First-principles data

When Sc₃Fe₂Cu (space group P4/mmm) is calculated with DFT (LDA), the calculated band gap is 0.00 eV.
When Mg₂Pb₆Te₅SSe₂ (space group P1) is calculated with DFT-HSE06, the calculated band gap is 1.09 eV.
We ran r²SCAN+D3(BJ) on Al₂Ga₄SeS₅ (space group Cm) and found that its calculated band gap is 1.79 eV.
We ran DFT-HSE06 on Mg₂Zn₄S₅Se (space group P1) and found that its calculated band gap is 3.54 eV.
We ran MS-B86bl on a (110)-oriented In₂Ti₂O₇ surface (space group C2/m) (d_slab = 5.2 Å) and found that its calculated band gap is 3.25 eV.
We ran vdW-DF3-opt1 on a (101)-oriented La₂PdGa₁₀ surface (space group I4/mmm) (d_slab = 12.9 Å) and found that its calculated band gap is 0.00 eV.
We ran HISS on a (001)-oriented HfTaGe surface (space group I4/mmm) (d_slab = 14.6 Å) and found that its calculated band gap is 0.00 eV.
When FeCr₂S₄ (space group C2/m) is calculated with DFT-r2SCAN, the calculated band gap is 0.00 eV.
We ran DFT-HSE06 on Hf₂CuIn (space group I4/mmm) and found that its calculated band gap is 0.00 eV.
When a (100)-oriented CoPd₂ surface (space group C2/m) (d_slab = 9.7 Å) is calculated with HISS, the calculated band gap is 0.00 eV.
We ran DFT-PBEsol on Hf₈Zr₃TiN₄ (space group C2/m) and found that its calculated band gap is 0.00 eV.
We ran WC on a (100)-oriented InGa₂P₃ surface (space group C2) (d_slab = 11.8 Å) and found that its calculated band gap is 1.24 eV.
We ran DFT-PBEsol on a (101)-oriented V₅Ir₄Pt surface (space group P4/mmm) (d_slab = 10.7 Å) and found that its calculated band gap is 0.00 eV.
When a (101̄0)-oriented Zr₂Fe₃Si surface (space group P6₃/mmc) (d_slab = 4.3 Å) is calculated with HISS, the calculated band gap is 0.00 eV.
We ran DFT-HSE06 on a (101̄0)-oriented Sr₃PtGa₃Ge₂ surface (space group P6̄2m) (d_slab = 12.4 Å) and found that its calculated band gap is 0.00 eV.
We ran DFT-HSE06 on Mo₂STe₃ (space group Pmn2₁) and found that its calculated band gap is 1.07 eV.
We ran DFT-r2SCAN on a (311)-oriented L12 VPt₃ surface (d_slab = 5.8 Å) and found that its calculated band gap is 0.00 eV.
We ran DFT-PBEsol on a (112̄0)-oriented Hf₂ZrTiN₄ surface (space group P3m1) (d_slab = 4.6 Å) and found that its calculated band gap is 0.00 eV.
When HfZr₅Sn₂Ge (space group Amm2) is calculated with DFT-r2SCAN, the calculated band gap is 0.00 eV.
When Pt₅Ni₇ (space group C2/m) is calculated with DFT-PBEsol, the calculated band gap is 0.00 eV.
When a (010)-oriented BeCuGaSe₃ surface (space group Cm) (d_slab = 3.8 Å) is calculated with DFT-HSE06, the calculated band gap is 2.76 eV.
We ran BEEF-vdW on Zr₂Ti₂Nb₂Ni₉ (space group P1) and found that its calculated band gap is 0.00 eV.
We ran DFT-HSE06 on a (112̄0)-oriented BaSrCl₄ surface (space group R3̄m) (d_slab = 10.0 Å) and found that its calculated band gap is 5.93 eV.
When the (11-20) surface of HgZnO2 (space group R-3m) (8.0 Å film) is calculated with DFT-PBEsol, the calculated band gap is 1.04 eV.